Computed values

ordered Sn<sub>0.25</sub>Ge<sub>0.5</sub>Si<sub>0.25</sub> in Cmcm, orthorhombic was studied in r2SCAN meta-GGA, where its net magnetic moment equals 0.0 μB per atom.

Within r2SCAN meta-GGA, Al2WO6 in Pnma is found to have a density of 6.22 g/cm³, an energy above competing phases of 11 meV/atom and a cohesive energy of 6.43 eV/atom.

TiP<sub>2</sub>O<sub>7</sub> (titanium(IV) pyrophosphate) in P-1, triclinic was studied in r²SCAN+rVV10, where its density equals 2.89 g/cm³, its energy above competing phases equals 6 meV/atom and its cohesive energy equals 5.90 eV/atom. When TiP2O7 (cubic, Pa-3) is measured, the density is 3.106 g/cm³ (x-ray data).

Within r2SCAN meta-GGA, an AgHfTe(001) slab in P4/nmm, tetragonal (slab: large) is found to have an adsorption energy of H by r2SCAN of -0.39 eV, an adsorption energy of Cl by r2SCAN of -1.78 eV and an adsorption energy of H less that of Cl by r2SCAN of 1.38 eV.

Within r2SCAN meta-GGA, Pb<sub>4</sub>HfTi<sub>3</sub>O<sub>12</sub> in I4mm, tetragonal is found to have a formation energy of -2.6 eV per atom.

Within r2SCAN meta-GGA, BaSn(PO<sub>4</sub>)<sub>2</sub> in C2/m, monoclinic is found to have a mean surface energy of the equilibrium shape of 0.79 J/m², a share of the equilibrium shape on its main form of face of 51 %, a flatness of the equilibrium shape of 1.3, an elongation of the equilibrium shape of 1.13, a sphericity of the equilibrium shape of 0.87 and a formation energy of a 5 nm particle of -2.496 eV per atom.

Within r²SCAN+D4, WTe2S2O15 in P-1 is found to have a density of 4.93 g/cm³.

Within r2SCAN meta-GGA, K<sub>3</sub>W<sub>5</sub>O<sub>15</sub> in P4/mbm, tetragonal is found to have a net magnetic moment of 0.0 μB per atom.

The (001) surface of Ni12Zn9Sn2Ge in Pmmm was studied in r2SCAN meta-GGA, where its adsorption energy of H by r2SCAN equals -0.60 eV, its adsorption energy of O by r2SCAN equals 0.33 eV and its adsorption energy of H less that of O by r2SCAN equals -0.92 eV.

a VGaGe(010) slab in Fdd2, orthorhombic was studied in r2SCAN meta-GGA, where its surface energy equals 1.6 J/m².

Within r2SCAN meta-GGA, Ti<sub>4</sub>Ir<sub>2</sub>N<sub>3</sub> in R-3m, rhombohedral is found to have a net magnetic moment of 0.0 μB per atom.

KCa6O6(O2) in P21/m was studied in r2SCAN meta-GGA, where its density equals 2.97 g/cm³, its energy above competing phases equals 47 meV/atom and its cohesive energy equals 5.12 eV/atom.

a CuCdGaS<sub>3</sub>(11-2) slab in Cm, monoclinic was studied in r2SCAN meta-GGA, where its surface energy equals 0.5 J/m².

Within a fit to the RPA's screening (on r²SCAN's bands), spinel cadmium gallate in Fd-3m, cubic is found to have an inverse range of the screening of 1.43 Å⁻¹.

ZrTa<sub>2</sub>O<sub>7</sub> in C2/c, monoclinic was studied in HSEsol, where its calculated band gap equals 4.9 eV.

Within r2SCAN meta-GGA, RbPtSb in P2<sub>1</sub>3, cubic is found to have a volume of 31 Å³ per atom.